compound & system & method & remark & result \\
\hline
solution-phase reaction CH$_3$C(O)OOH + SiH(OH)(AsH$_2$)(SiH$_3$) → CH$_3$COOH + Si(OH)$_2$(AsH$_2$)(SiH$_3$) (solvent: water) & 1 M undissociated species in pure water, implicit solvent only & r²SCAN-D4/SMD//B3LYP-D4 & checked against only a few measurements & Gibbs energy of reaction at 25 °C -426.0 kJ/mol \\
a-In-Ga-O (cation ratio In:Ga = 3:1) & Ga atom (bonded to 4 O; 3.74 Å from the defect) at interstitial H (charge +1; as a hydroxyl; nearest metals In at 2.5 Å, In at 2.7 Å, In at 2.7 Å, In at 2.9 Å and In at 3.2 Å) & r²SCAN & such values missed their lab check; a learned potential made the glass & quadrupole coupling C_Q of ⁷¹Ga 16.4 MHz; field-gradient asymmetry η 0.77 \\